First-principles data

| formula | space group | case | method | remark | result |
|---|---|---|---|---|---|
| Fe₄Hf₅Pd | No. 123 | - | PBEsol | doubtful | average DOS within approximately ±0.2 eV of the Fermi level 0.484 states/eV per atom |
| Al₅CoNi₃Pt | No. 99 | Ga_Al (site 5 of 5), 1 out of 20 | r²SCAN+rVV10 | - | average DOS within approximately ±0.4 eV of the Fermi level 0.438 states/eV per atom |
| Co₃SiTi₂ | No. 194 | (10-10) surface, 12.4 Å thick | HSE06 | - | average DOS within approximately ±0.2 eV of the Fermi level 0.546 states/eV per atom |
| A15 Cr₃Ir | - | - | LDA | - | average DOS within approximately ±0.4 eV of the Fermi level 1.396 states/eV per atom |
| Au₂CaGa₂Sr | No. 164 | (11-20) surface, 6.8 Å thick | HISS | - | average DOS within approximately ±0.2 eV of the Fermi level 0.589 states/eV per atom |
| MgNi6As2P2 | Amm2 | - | r2SCAN | - | formation energy -0.44 eV/atom |
| AtCa₂Sb | No. 166 | Br_At, 1 out of 7 | PBEsol0 | - | calculated largest Eg near the Fermi energy 2.245 eV; calculated energy of the lowest unoccupied state relative to the highest occupied state 2.245 eV |
| HfFeAl5 | P4/mmm | Co substituting for Fe, 1 in 4 | r2SCAN | - | average DOS within approximately ±0.4 eV of the Fermi level 0.352 states/eV per atom |
| Sn3GeSi6 | R3m | In substituting for Sn (site 2 of 3), 1 in 12 | r2SCAN | - | substitutional energy 0.22 eV |
| Ni₂O₆SnZr | No. 146 | neutral Zrᵢ, 40-site supercell | HISS | not the ground state | calculated energy of the lowest unoccupied state relative to the highest occupied state 1.533 eV; net magnetic moment of the simulation cell (spin only) 14 μB; maximum local spin moment 1.746 μB |
| Ni₂Ti₃Zr₂ | No. 12 | (110) surface, 14.3 Å thick | HSE06 | - | average DOS within approximately ±0.2 eV of the Fermi level 0.680 states/eV per atom |
| AgY₃Zn₂ | No. 123 | (110) surface, 7.5 Å thick | WC | - | average DOS within approximately ±0.2 eV of the Fermi level 1.028 states/eV per atom |
| NbTa₂ | No. 139 | - | BEEF-vdW | - | average DOS within approximately ±0.4 eV of the Fermi level 1.378 states/eV per atom |
| BiBr₆InK₂ | No. 146 | - | r²SCAN+rVV10 | - | calculated largest Eg near the Fermi energy 1.960 eV; calculated energy of the lowest unoccupied state relative to the highest occupied state 1.960 eV |
| Mo₂V₅ | No. 12 | (100) surface, 4.5 Å thick | PET-OMat-S (machine-learned potential) | - | specific surface energy 2.86 J m-2 |
| Ir₃Ru | No. 12 | neutral Ru_Ir (site 3 of 3), 32-site supercell | PBEsol | - | average DOS within approximately ±0.4 eV of the Fermi level 0.902 states/eV per atom |